DFT results

- SiHCl3(ads) → SiHCl2(ads) + Cl(ads) on C54 TiSi2(111) (Si termination, CH3 precoverage 8.8 nm⁻²), supercell area of 1.36 nm²: rev-vdW-DF2 (remark: the surface itself rearranges; the layer rearranges into a higher form than its reference, and a lower one may exist; may include a further rebuilding of the surface; a lower path may have been missed) breaking Si-Cl bond distance at the TS 2.47 Å, magnitude of the imaginary frequency at the transition state in the rigid-slab approximation 61 cm^-1, Bader charge on the adsorbate in the transition state (net) -0.52 e, ΔE_ZPE‡ for the forward reaction -0.05 eV
- amorphous In-Zn oxide (In:Zn = 1:2), H atom (neighbours Zn at 1.67 Å (which has 3 O), Zn at 1.70 Å (4 O); nearest O at 2.46 and 2.54 Å) at an O vacancy holding one H (charge -1; as H on metal; the missing O was bonded to 4 Zn; nearest metals Zn at 1.6 Å, Zn at 1.6 Å, Zn at 1.8 Å, Zn at 2.1 Å and Zn at 3.3 Å): HSE06 on r2SCAN geometries (remark: such values missed their lab check, which had only other elements; a learned potential made the glass; it may ionize in a larger cell; metals trap two of the electrons, and in HSE06 such forms are almost never as stable as charge +1; the sign means little, as η is near 1) nuclear quadrupole coupling constant C_Q of ²H -0.043 MHz, asymmetry parameter η of the electric field gradient tensor 0.90
- bare AlN(10-10), ordered monolayer of the sulfonic acid C6H6O3S (R-SO3H → RSO3* + H*, R = phenyl, H* on a surface anion), 3.24 molecules per nm², 1 per cell: optB88-vdW on rev-vdW-DF2 geometries (remark: this kind of calculation missed its lab check; such changes were mostly too negative) work function shift ΔΦ on coating (vacuum-level step, excluding band bending) -1.57 eV
- theta-aluminum oxide, hydrogen interstitial defect (H_i), spin magnetic moments of 1 and 0 μB in charge states 0 and -1, respectively: DFT-r2SCAN (remark: one charge is never the lowest (negative U)) mass-weighted structural difference ΔQ = (Σ m_i ΔR_i²)^½ between charge states 0 and -1 1.67 amu^½ Å, maximum ionic displacement between the 0 and -1 charge states 0.36 Å
- Si_2O≡Si dangling bond near the Si(001)/Al2O3 interface, 0.6 Å into the Si from interface 1, the upper (001) face of Si against Al2O3, total charge 0, reaction: among the atoms of Si-H + HCl, a step that breaks Si-H and O-H and forms Si-Cl, Al-O and H-H: DFT-HSE06 (remark: one path at one site in one model; the products have a lower arrangement; not checked against measurements) total-energy change from initial to final state 0.56 eV
- amorphous In-Ga-Zn oxide (In:Ga:Zn = 2:1:3), O atom (bonded to 1 In and 3 Zn; 3.11 Å from the defect) at an O vacancy holding one H (charge +1; as H on metal; the missing O was bonded to 1 In, 1 Ga and 1 Zn; nearest metals Zn at 1.9 Å, In at 2.2 Å, In at 3.0 Å, Zn at 3.1 Å and Zn at 3.1 Å): HSE06 on r2SCAN geometries (remark: such values missed their lab check; a learned potential made the glass; includes a lasting rearrangement of the glass; the sign means little, as η is near 1) ¹⁷O quadrupolar coupling constant C_Q -1.84 MHz
- amorphous 5:1:3 indium-gallium-zinc oxide, In atom (bonded to 5 O at 2.05 to 2.29 Å), pristine, quenched model 6: LAK on r2SCAN geometries (remark: such values missed their lab check, which had only other elements; a learned potential made the glass) C_Q (e²qQ/h) of ¹¹⁵In 352 MHz
- diffusion of the pair of substitutional P and a vacancy on Si sites along the (114)[1-10] symmetric tilt grain boundary in C11b MoSi2: DFT-PBEsol (remark: not checked against measurements) defect formation energy at the boundary minus that of the same defect in bulk MoSi2 -2.09 eV